| Compound | System | Functional | Remark | Result |
|---|---|---|---|---|
| amorphous indium gallium zinc oxide with an atomic ratio of In:Ga:Zn = 3:1:2 | O atom (bonded to 2 In, 1 Ga and 1 Zn at 1.84 to 2.36 Å), defect-free, quenched sample 2 | DFT-r2SCAN | such values missed their lab check; a learned potential made the glass | ¹⁷O quadrupole coupling constant (C_Q) 3.27 MHz; EFG asymmetry parameter η 0.64 |
| amorphous InGaZnO4 generated with a cooling rate of 270 K/ps | O atom (bonded to 2 In, 1 Ga and 1 Zn; to 1 In, 1 Ga and 1 Zn without the defect; 2.97 Å from the defect) at interstitial H (charge -1; as a hydroxyl; nearest metals Ga at 2.4 Å, In at 2.5 Å, Zn at 2.6 Å, In at 2.7 Å and Zn at 2.7 Å) | HSE06 on r²SCAN geometries | such values missed their lab check; a learned potential made the glass; it may ionize in a larger cell; metals trap two of the electrons, and in HSE06 such forms are almost never as stable as charge +1; includes a lasting rearrangement of the glass; the sign means little, as η is near 1 | ¹⁷O quadrupole coupling constant (C_Q) 4.43 MHz |